Simulation summary

With r²SCAN, we obtain for interstitial Al in ZB gallium arsenide a distance from the Al atom to its nearest neighbour, As (charge +3) of 2.45 Å.